Na2UB2O7 [C2/c] by r2SCAN meta-GGA -> EFG V$_{zz}$ (Na) -0.62 ×10²¹ V/m², quadrupole asymmetry parameter for sodium 0.50, Na NQCC (absolute value) 1.57 MHz, highest Na NQR frequency 0.815 MHz, EFG V$_{zz}$ (U) 82.6 ×10²¹ V/m², quadrupole asymmetry parameter for uranium 0.40
At1 Br1 F2 Ra2 [P4mm, no. 99] by r2SCAN shifted to the HSE06 gap with spin–orbit coupling -> RI at 589 nm (polarization ⊥ c) 1.95, index of refraction along c at a wavelength of 589 nm 1.93
Ac1 Br6 In2 K1 [R3, no. 146] by r2SCAN+rVV10 -> 5f orbital population per Ac atom (occupied states) 0.4, VBM-referenced center of mass of the occupied Ac 5f partial DOS -2.05 eV, 4p orbital population per Br atom (occupied states) 5.4, VBM-referenced center of mass of the occupied Br 4p partial DOS -2.13 eV
BaZnGa6 [P4/mmm] by r2SCAN meta-GGA -> ħω_p (intraband, unscreened) 5.26 eV, lowest unscreened intraband plasma energy over electric-field directions 3.55 eV, first (lowest) plasmon energy 12.46 eV, quasi-static Q$_{LSPR}$ (−ε$_1$/ε$_2$) at 633 nm 0.16, total solar absorptance of an opaque surface 33 %, T$_{lum}$ (film thickness 10 nm) 20 %